crystal & space group & system & functional & remark & result \\
\hline
Ruddlesden-Popper-type Sr3Ti2O7 & - & (001) film at -3% biaxial strain, space group Ccce & r2SCAN+rVV10 & not checked against measurements & average bond length dav of Sr 2.644 Å; shortest bond distance involving strontium 2.513 Å; CN_eff(Sr) 9.3; maximum displacement d_max of Sr from its ideal site 0.07 Å; average bond length dav of Ti 1.929 Å; shortest bond distance involving titanium 1.901 Å \\
amorphous InGaZnO4 with an areal OH density of 6.9 groups/nm² & - & reaction O-H* + O-Hf(NMe2)3* → (O)2Hf(NMe2)2* + HNMe2 (later ligand exchange; following O-H* + Hf(NMe2)4 → O-Hf(NMe2)3* + HNMe2; the grafted Hf is bonded to one O and one OH of the surface), slab model with a 1.16 nm² lateral cell & r2SCAN+rVV10 & may be largely strain; one patch of a glass that a learned potential made; other bonds change too & change in zero-point energy on reaction to the separated products -0.03 eV \\
vacant O site near the boundary between non-crystalline HfO2 and non-crystalline InGaZn4O7 & - & 2.9 Å into the amorphous InGaZn4O7 from interface 2, total charge +1, reaction: H in the O vacancy → the vacancy + H on a nearby anion & HSE06 & one path at one site in one model; an end point may not be fully relaxed; may include a change elsewhere in the stack; more than one step, with one saddle converged; not checked against measurements & forward barrier height 1.05 eV; energy of the transition state relative to the final state 0.76 eV \\
gas-phase reaction Mo(NMe2)6 → MoH(NMe2)5 + MeN=CH2 & - & - & transition-state theory on r2SCAN-D4//ωB97M-V & not checked against measurements & log10 k_uni (s⁻¹) in the high-pressure limit at 200 °C -12.9; log10 k_uni (s⁻¹) in the high-pressure limit at 300 °C -8.3; log10 k_uni (s⁻¹) in the high-pressure limit at 400 °C -5.1 \\
CCHC adsorbed on Al-terminated Al3Ti(110) & - & - & rev-vdW-DF2 & this method missed its lab check & E_f (vs. CH4(g), H2(g)) 4.02 eV \\
aqueous conversion of H3PO4 and SiF(OH)3 into H2O and SiF(OH)2(OP(O)(OH)2) & - & purely implicit solvation in pure water, undissociated molecules at 1 M & PBE0-D3(BJ)/SMD//B3LYP-D4 & checked against only a few measurements & ΔG of reaction (25 °C) 13.1 kJ/mol \\
H3PO4-assisted SiF3-N(SiH3)2 + H2O reaction (aqueous Si–N cleavage, silicon nitride cluster model) & - & explicit solvation by 3 further H2O, 1 mol dm⁻³ etchant, by an associative mechanism & ωB97M-V/SMD//B3LYP-D4 & this method missed its lab check & relative Gibbs energy of the pre-reactive complex (25 °C, separated reactants as zero) 22.2 kJ/mol; free energy of the Si–O bond-forming transition state TS1 relative to the isolated reactants at 25 °C 38.1 kJ/mol; Gibbs energy change from the separated reactants to the first intermediate (adduct) at 25 °C 17.7 kJ/mol; relative free energy at 25 °C of the adduct formed as the second intermediate, with the sum of the isolated reactants set to zero 32.6 kJ/mol; G_rel of the 3rd TS (H transfer, T = 25 °C, zero at separated reactants) 40.0 kJ/mol; Gibbs energy ΔG at 25 °C of the third intermediate (an adduct) referenced to infinitely separated reactants 10.6 kJ/mol \\
Si2N2O & No. 36 & Si vacancy defect (Vac_Si), spin magnetic moments of 0 and 1 μB in charge states -2 and -3, respectively, metastable in charge state -3 & HSE06 & a lower electronic state was found; such values missed their lab check & energy released on relaxing charge state -2 from the equilibrium geometry of charge state -3 to its own 2.52 eV; energy released on relaxing charge state -3 from the equilibrium geometry of charge state -2 to its own 3.47 eV \\
Si–O bond-breaking reaction between the F⁻ ion and SiH3-OH under aqueous conditions & - & explicit solvation by 3 further H2O, 1 mol dm⁻³ etchant, by an associative mechanism & LC-ωPBE-D3(BJ)/SMD//B3LYP-D4 & this method missed its lab check; the change with temperature is unreliable; rough, as its top isn't a saddle & log10 k (Eyring, per bond, k in s⁻¹, 80 °C, 1 M etchant) -1.2 \\
GaAl7N8 & No. 8 & Fe-for-Ga substitution (Fe_Ga), chemically ordered alloy & HSE06 & this method missed its lab check on levels & luminescence band width at 300 K for capture of a hole by the defect with charge -1 0.59 eV \\
Σ53 (6-41)[11-2] symmetric tilt grain boundary in fcc Rh & - & - & PBEsol & not checked against measurements & work of separation per unit area 4.37 J m⁻² \\
Zr-doped Pca21 HfO2, 75% of cation sites, with (010)-layered dopants occupying adjacent cation planes in sequence & - & supercell of Zr24Hf8O64, σij = 0 for all components & r2SCAN & - & mean static dielectric constant at fixed strain 24.7; static relative permittivity εr along the long axis a at constant strain 21.2; static relative permittivity εr along the b axis at constant strain 26.9; static relative permittivity εr along the polar c-axis at constant strain 26.1 \\
gas-phase reaction CH3N(CH3)CH2C(CH3)O → CH3N(CH2)CH3 + CH3CO & - & - & a collision-limit estimate on r2SCAN-D4//PBE0-D3(BJ) with Lindemann falloff & not checked against measurements & lg(k_upper / s⁻¹) at 300 °C, 100 Pa of N2 -5.5 \\
amorphous MoO3 with 4.1 × 10¹⁴ OH/cm² (model of Mo native oxide) & - & reaction [C6H6N]* + Hf(NMe2)4 → NMe2* + [C6H6N]Hf(NMe2)3 (Hf(NMe2)4 = tetrakis(dimethylamido)hafnium) at a full inhibitor layer of aniline (bound by aniline + OH* → C6H6N* + H2O; 2.7 per nm²), 1.46 nm² supercell, gas pressure 10 Pa & transition-state theory on optB88-vdW//r2SCAN+rVV10 & not checked against measurements; a structure isn't fully relaxed; an inhibitor lifts off the surface, over an unknown barrier; from a constrained structure, not a true saddle; its electronic state is in doubt; one patch of a glass that a learned potential made; with estimated vibrations & log10 of the rate constant from the adsorbed state in s⁻¹ at 250 °C 4.3 \\
monoclinic HfO2 & - & Ti-for-Hf substitution (Ti_Hf), charge -2, spin 1, about C1 symmetry, nucleus: O with 3 Hf at 2.10 to 2.18 Å and 1 Ti at 2.25 Å, 2.25 Å from the atom with the most spin & HSE06 & - & isotropic hyperfine parameter a for ¹⁷O 1.96 MHz; ¹⁷O axial hyperfine parameter b with A∥ = a + 2b -0.89 MHz; site spin magnetisation (Voronoi-cell integration) 0.039 electrons; s-projected spin magnetization within the atom's PAW sphere -0.001 electrons; integrated p spin density inside the atomic PAW sphere 0.004 electrons \\
TiC(001)/P4mm-KNbO3(001)/TiC(001) capacitor under short-circuit boundary conditions & - & 16 cation planes thick, ending in NbO2 below and KO above, rock-salt TiC strained to fit the film, abrupt single-domain model & LDA on r2SCAN+rVV10 geometries & not checked against measurements; the electrode is strained by up to 8.1% & [E(P↑) − E(P↓)]/A 0.08 J m⁻² \\